Simulation summary

Si(100)-(2×1), with one H on each dimer atom, reaction BuSH → SBu* + H* (by S-H scission, opening one of the surface's Si-Si bonds; BuSH = butanethiol), 1.18 nm² cell
functional: r2SCAN+rVV10
H–Si separation at the saddle point for the bond that forms: 2.61 Å
S–Si separation at the saddle point for the bond that forms: 2.27 Å
d_TS(S–H) of the bond cleaved in the reaction: 1.36 Å
Si-Si separation in the transition state, bond broken in the reaction: 3.52 Å
TS imaginary frequency (lower bound): 250 cm^-1
ΔZPE‡ relative to the separated reactants: -0.02 eV